Computed values

Task: estimate the vdW-DF-cx result for Hf3S5Te [P3m1, #156] ((0001)-plane biaxial strain: +1.2%).
Answer: D(E) averaged from about 0.2 eV below to about 0.2 eV above EF 0.215 states/eV per atom